Simulation summary

[r2SCAN] MgO, Znᵢ, most stable configuration on the diffusion path (remark: not checked against measurements): isotropic principal value of the elastic dipole (positive if it expands the crystal) (charge +2, Fermi level at the valence band top) = 25.1 eV
[detailed balance with unit sticking on r2SCAN+rVV10//rev-vdW-DF2] PH₃/β-Mo₂N(001) (mixed Mo/N termination) (remark: the same calculation in rev-vdW-DF2 missed its lab check on binding energies): log10 of the desorption rate constant in s⁻¹ (200 °C) = 1.6, log10 of the desorption rate constant in s⁻¹ (300 °C) = 3.9, log10 of the desorption rate constant in s⁻¹ (400 °C) = 5.6
[LDA on r2SCAN+rVV10 geometries] free-standing TiO₂ in the rutile structure (P42/mnm, (110) slab, thickness = 4 cation layers), 2×1 lateral supercell (A = 38 Å²), top and bottom surfaces each carrying 4 H₂O (remark: not checked against measurements; these methods wrongly put other TiO2 phases below rutile): energy relative to the bulk rutile (P42/mnm) phase and free H2O at 0 K = -365.9 meV per cation
[PBE0-D3(BJ)] gaseous [Ga(NH2)]2: Ga-N distance (centre to ligand) = 2.122 Å, intrinsic atomic orbital charge on the central Ga = 0.31 e, Bader charge on the central Ga = 0.60 e, distance between the two central atoms = 3.154 Å
[r2SCAN+rVV10 with PBEsol's Born charges and ε∞] rutile TiO2 with 1 Ba for Ti and 2 F for O in 8 formula units, lowest arrangement found, stress-free, space group Imm2, the ideal rutile cell's axes a ≤ b, single domain at 0 K and fixed strain (remark: this method missed its lab check; the rutile cell is partly reconstructed; undoped rutile TiO2 comes out much too soft): mean static permittivity = 30.7, static permittivity along a = 32.0, static permittivity along b = 32.0, static permittivity along c = 28.3
[HSE06 + transition-state theory with a kT/h prefactor] an O vacancy near the interface of amorphous Al2O3 on amorphous InGaZnO4, 0.7 Å into the amorphous InGaZnO4 from interface 2, total charge +1, reaction: H in the O vacancy → the vacancy + H on a nearby anion (remark: one path at one site in one model; may include a change elsewhere in the stack; not checked against measurements): log10 of the zero-point-corrected forward rate per second (at 125 °C) = -9.4, log10 of the zero-point-corrected forward rate per second (at 400 °C) = -0.1, log10 of the zero-point-corrected reverse rate per second (at 125 °C) = 3.1, log10 of the zero-point-corrected reverse rate per second (at 400 °C) = 7.3
[a mean-field microkinetic model on rev-vdW-DF2 (worse than guessing on published processes)] thermal Ir ALD on Ir(111) using (MeCp)Ir(COD) followed by O₂ and then H₂, doses: 10 Pa for 2 s then 100 Pa for 10 s then 100 Pa for 10 s, with 5 s purges, cod: 1,5-cyclooctadiene (remark: this model missed its lab check; the model has no sink for the precursor's carbon, so any that stays limits growth; etching; that may be false, as this functional puts deposition too far uphill; the outcome rests on a by-product's vapour pressure, which is very unsure; etching may be this functional's error): net Ir growth per cycle (400 °C) = -5.6 atoms/nm²
[rev-vdW-DF2] Al(C2H5)2Cl adsorbed on Al/Rh-terminated RhAl(110): shortest bond from adsorbate Al to surface Rh = 2.50 Å, shortest bond from adsorbate Al to surface Al = 2.83 Å, shortest bond from adsorbate C to surface Rh = 2.29 Å, shortest bond from adsorbate Cl to surface Al = 2.49 Å, longest Al-C bond length within the adsorbate = 2.30 Å, C-C bond length within the adsorbate = 1.53 Å
[HSE06 ΔSCF on r2SCAN+rVV10 geometries] clean surface of InGaZnO₄ in the amorphous phase, N atom (in C8H24N4Ta; bonded to 2 C and Ta; N-C 1.45 to 1.46 Å, N-Ta 2.00 Å; one of 2 alike) of the adsorbed product of the step Ta(NMe2)5 → Ta(NMe2)4* + NMe2*, θ = 0.86 nm⁻² (remark: its lab check passed, but had no case like this; one small patch, and a learned potential made the glass; the product may have lower forms): core-level N 1s binding energy (from the vacuum level of the adsorbate-free surface, calibrated to one measured line) = 404.03 eV
[r2SCAN-D4//ωB97X-D3(BJ)] gas-phase reaction e + TaS → Ta⁺ + S + 2e (remark: not checked against measurements; a ground state's spin is unsure; an atom's spin-orbit lowering may be too small): thermochemical threshold energy at 0 K = 12.81 eV
[r2SCAN-D4/SMD//B3LYP-D4] cleavage of the In–O bond by HCl in water for the In(OH)₂(H₂O)-OIn(OH)₂(H₂O) cluster model of In₂O₃, 3 extra explicit H2O, [preassociated etchant] = 1 M, via initial coordination of the entering group to the metal (remark: this method missed its lab check; the change with temperature is unreliable; the metal has fewer neighbors than in many solids, so may react far more easily than its film; the metal may hold too few waters; ωB97M-V's barriers on metals are below measured ones; forms with a further bridge, which can be much lower, were left out): log10 of the Eyring rate per bond in s⁻¹ (80 °C, 1 mol/L of preassociated etchant) = 8.2
[PBE0-D3(BJ)//ωB97X-D3(BJ)] gas-phase electron-impact dissociative ionization e + RuOF₂ → RuOF⁺ + F + 2e (remark: not checked against measurements): thermochemical threshold energy at 0 K = 13.35 eV